DFT results

[r2SCAN meta-GGA] Au3 Pd2 Sn2(1 0 0) surface (C2/m), 4.6 Å thick layer: surface energy σ = 1.04 J/m^2
[SevenNet-l3i5 (machine-learned potential)] ZnTiF6 (Fm-3m), neutral Zn-on-Ti antisite, 32-atom cell, from the pure elements: E_form = 10.49 eV
[HISS] Cs2IrOCl5 (Cmcm), (001) surface, 17.3 Å film: electron affinity = 4.50 eV
[HSE06 hybrid DFT] Br2 Cs1 Tl1 (R-3m), Cs_Tl^0 defect, simulation box of 28 atoms: calculated width of the largest electronic gap close to E_F = 4.341 eV, calculated E_LUMO − E_HOMO = 4.341 eV
[r2SCAN meta-GGA] Sr2Rh4AgSn3 (P-4m2), neutral Ag-on-Rh antisite (site 2 of 3), 30-atom cell: density of states N(E) averaged over approximately E_F ± 0.4 eV = 0.487 states/eV per atom
[DFT (PBEsol)] Sc8SnSiGe2S4 (C2/m): average nearest-neighbor distance around Sn (CN = 6) = 2.782 Å, average nearest-neighbor distance around Si (CN = 6) = 2.693 Å
[r2SCAN+SOC] Ti4SiBi2 (I4/mcm) (remark: doubtful: it includes the strain energy of another functional's geometry): formation enthalpy = -0.49 eV/atom
[HSE06 hybrid DFT] SC16 GaAs, N_As defect, 1 of 16 replaced (remark: doubtful: it includes the strain energy of another functional's geometry): ΔE_sub = 1.34 eV
[r2SCAN meta-GGA] Pd1 Sb4 Si2 Ti8 (C2), Pd_Sb^0 defect, simulation box of 30 atoms: density of states N(E) averaged over approximately E_F ± 0.4 eV = 0.922 states/eV per atom
[HSE12s] Ir2 Nb1 Rh1 (P4/mmm), Mo_Nb defect, 1 of 8 replaced: density of states N(E) averaged over approximately E_F ± 0.4 eV = 0.310 states/eV per atom
[r2SCAN meta-GGA] Ir1 Pt2(10-10) surface (P-3m1), 16.7 Å thick layer: work function φ = 5.51 eV
[HSE06 hybrid DFT] Co1 Mn1 Ni6 (C2/m), V_Co^0 defect, simulation box of 32 atoms (remark: doubtful: the cells may be in different spin or electronic states, so their differences needn't come from the stated change): total spin magnetic moment of the cell = 40.73 μB